DFT results

With r2SCAN, we obtain for Pd3PtGa (space group Pnma, orthorhombic) a 4d orbital population per Pd atom (occupied states) of 9.3, an occupied Pd 4d band center relative to the Fermi level of -2.68 eV, a 5d orbital population per Pt atom (occupied states) of 9.0, an occupied Pt 5d band center relative to the Fermi level of -2.95 eV, a 4s orbital population per Ga atom (occupied states) of 1.1 and an occupied Ga 4s band center relative to the Fermi level of -7.20 eV. Calculations on LaNi6Cu6 (space group Immm, orthorhombic) with r2SCAN yield a free-carrier plasma frequency of 3.49 eV, a vF,rms of 3.27 ×10⁵ m/s, an electrical resistivity times electron MFP of 14.0 ×10⁻¹⁶ Ω m², a smallest principal plasma frequency of 2.75 eV, a highest plasma frequency ωp in any direction of 3.93 eV and a ρ × λ (best axis) of 11.1 ×10⁻¹⁶ Ω m². Calculations on Na2Co(SeO4)2·2H2O (space group P-1, triclinic) with r2SCAN+U yield an electron effective mass for density of states calculations of 0.57 m0, a Nc at 300 K of 1.1e+19 cm⁻³, a CB1–CB2 separation within the CBM spin channel of 0.27 eV, a valence-band hole effective mass of 31 m0, a hole DOS mass mdh of 12 m0 and a NV (300 K) of 1.1e+21 cm⁻³. With r2SCAN, we obtain for Nb5Mo4Ir (space group P4/mmm) an electronic density of states at the Fermi level N(EF) of 0.54 per eV per atom.